Computed values

Task: estimate the r2SCAN meta-GGA result for Ti solute at the Σ5(310)[001] STGB in fcc Ir (substitutional at an Ir site 2.9 Å from the GB plane, one solute per 0.94 nm²) (remark: this method missed its lab check).
Answer: segregation energy from a substitutional site in bulk Ir (negative if bound) 0.12 eV

Task: estimate the r2SCAN+rVV10 result for antipolar o-HfO2 (Pbca) (0% biaxial strain relative to the polar phase's (101) plane, lowest-energy orientation for this phase) (remark: not checked against measurements).
Answer: energy relative to the polar Pca21 film -18.6 meV per formula unit

Q: What does HSE06 on r2SCAN+rVV10 geometries give for Ge-doped tetragonal Hf0.5Zr0.5O2 (P42/nmc) with 9.38% of the cation sites substituted (relaxed lattice parameters and positions (zero stress), one Zr15Hf14Ge3O64 SQS, no configurational averaging) (remark: the same calculation in r2SCAN+rVV10 missed its lab check)?
A: The energy relative to the polar Pca21 phase is -18.9 meV per formula unit.

Task: estimate the HSE06 hybrid DFT result for interstitial hydrogen close to the interface of m-ZrO2(001) with amorphous SiO2 (host a-SiO2, depth from interface 1: 0.9 Å, bonded neighbors: 1 O at q = +1, 1 Si at q = -1) (remark: one site in one model; includes a wider rearrangement of the stack; its depth differs with its charge; this method missed its lab check).
Answer: transition level above valence band of monoclinic ZrO2 (+1/-1) 4.28 eV, transition level below conduction band of monoclinic ZrO2 (+1/-1) 0.93 eV, transition level above valence band of amorphous SiO2 (+1/-1) 4.81 eV and transition level below conduction band of amorphous SiO2 (+1/-1) 2.66 eV

Q: What does r2SCAN+rVV10 give for untwisted (0°) bilayer SnS2 in the AbC BcA registry (stacking listed bottom to top, anions in uppercase)?
A: The interlayer spacing between the facing atomic planes is 3.127 Å, the interlayer shear mode of rigid layers is 16.7 cm-1 and the interlayer breathing mode of rigid layers is 31.5 cm-1.

Q: What does transition-state theory on r2SCAN+rVV10 give for the reaction HfCp2Cl2 → C10H9Cl2Hf* + H* (by C-H scission; HfCp2Cl2 = dichlorobis(cyclopentadienyl)hafnium) at a full inhibitor layer of butanethiol (bound by BuSH → C4H9S* + ½ H2; 5.7 per nm²) on clean (0001) surface of ruthenium (at a gas pressure of 10 Pa, in a 1.57 nm² simulation cell) (remark: not checked against measurements; a surface atom is drawn up, over an unknown barrier; from a constrained structure, not a true saddle; the inhibitors move aside, over an unknown barrier; with estimated vibrations)?
A: The log10 of the prefactor of the reaction from the adsorbed state in s⁻¹ (250 °C) is 12.2 and the log10 of the rate constant of the reaction from the adsorbed state in s⁻¹ (250 °C) is -52.8.

Task: estimate the rev-vdW-DF2 result for atomic N on the Si-terminated MnP-type RhSi(011) surface (axes b < a < c, 1.3 N atoms/nm², most stable site).
Answer: largest displacement of a host atom 0.29 Å and strain energy of the host lattice 0.54 eV

Q: What does LAK on r2SCAN geometries give for a Zn atom (bonded to 4 O; 2.57 Å from the defect) at interstitial H (charge +1; as a hydroxyl; nearest metals Zn at 2.4 Å, Zn at 2.4 Å, Zn at 2.6 Å, Zn at 2.7 Å and Zn at 2.7 Å) in a-In-Zn-O (cation ratio In:Zn = 1:5) (remark: such values missed their lab check; a learned potential made the glass)?
A: The quadrupole coupling C_Q of ⁶⁷Zn is -16.1 MHz.

Task: estimate the r2SCAN+rVV10 result for the band of the rock of CH3 bonded to Si (the highest in wavenumber of 3 such; 2 modes per cell) at the reacting site after the step O-H* + SiMe3(NMe2) → O-SiMe2(NMe2)* + CH4 on amorphous SiO2 with 4.1 OH/nm² (supercell cross-section 1.5 nm²) (remark: such values missed their lab check in r2SCAN+rVV10; one small patch, and a learned potential made the glass; noisy force constants; the product may have lower forms).
Answer: harmonic wavenumber of the band's lowest mode 840 cm-1, harmonic wavenumber of the band's highest mode 865 cm-1, harmonic wavenumber (as seen by a field normal to the surface) 854 cm-1 and harmonic wavenumber (as seen by a field parallel to the surface) 843 cm-1

Task: estimate the B3LYP-D4/C-PCM result for the second transition state in the aqueous oxidation of the Si-As bond of SiH2(OH)-AsH2 (a cluster model of arsenic-doped silicon) by H2O2 (3 further explicit waters, etchant at 1 mol/L, multistep oxidation; at this point: As-O forms, Si-As breaks, O-O breaks and 2 H transfers).
Answer: Si-As distance (bond to the leaving group) 2.563 Å and magnitude of the imaginary frequency 287 cm-1

Q: What does rev-vdW-DF2 on r2SCAN+rVV10 geometries give for one O2 molecule on free-standing monolayer 1H-WSe2 with two Se vacancies, one in each face and as close as they can be (remark: r2SCAN+rVV10 missed its lab check on the few such cases measured; the molecule can also react with the sheet)?
A: The adsorption energy (in its physisorption well, negative if bound) is -0.172 eV.

Task: estimate the HSE06 on r2SCAN geometries result for a Zn atom (bonded to 4 O; 3.88 Å from the defect) at an O vacancy holding one H (charge -1; as H on metal; the missing O was bonded to 1 Ga and 3 Zn; nearest metals Zn at 2.0 Å, Ga at 2.0 Å, In at 2.1 Å, Zn at 2.8 Å and Ga at 2.9 Å) in amorphous InGaZnO4 generated with a cooling rate of 3 K/ps (remark: such values missed their lab check; a learned potential made the glass; metals trap two of the electrons, and in HSE06 such forms are almost never as stable as charge +1).
Answer: quadrupole coupling C_Q of ⁶⁷Zn -18.9 MHz

Task: estimate the r2SCAN+rVV10 result for the reaction SiHCl3(g) → SiHCl2* + Cl* (dissociative adsorption; the two halves go to the two atoms of one dimer) at whichever two nearby dimer atoms give the lowest path (bare Ge and bare Ge) on clean, 2×1-reconstructed three-layer Ge film on Si(001) (periodic surface cell, 2.36 nm²) (remark: not checked against measurements).
Answer: adsorption energy before reaction (negative if bound) -0.41 eV and reaction energy (from the separated reactants to the product) -1.62 eV

Q: What does optB88-vdW//rev-vdW-DF2 give for Al(C2H5)2Cp adsorbed on Al-terminated Al3Ti(110) (remark: the same calculation in rev-vdW-DF2 missed its lab check)?
A: The formation energy (against Al(C2H5)2Cp(g)) is -1.11 eV and the formation energy (against Al(s), CH4(g) and H2(g)) is 7.30 eV.

Task: estimate the ωB97M-V//ωB97X-D3(BJ) result for the gas-phase dissociation Mo(NtBu)(OH)⁻ → Mo(OH) + NtBu⁻ (remark: not checked against measurements).
Answer: dissociation energy at 0 K 5.43 eV

Task: estimate the ωB97M-V/C-PCM//B3LYP-D4 result for the reaction in which peracetic acid oxidizes the Ge–Si bond of the SiGe model cluster Ge(GeH3)(SiH3)(OH)–SiH3 in water (with 3 extra water molecules treated explicitly, 1 mol L⁻¹ etchant, oxidation via a multistep mechanism) (remark: this method missed its lab check; ωB97M-V's barriers for Ge and SiGe are far above those from measured etch rates).
Answer: Gibbs energy barrier at 25 °C (largest rise from the reactants or any minimum reached first) 101.6 kJ/mol and log10 of the Eyring rate per bond in s⁻¹ (25 °C, 1 mol/L of etchant) -5.0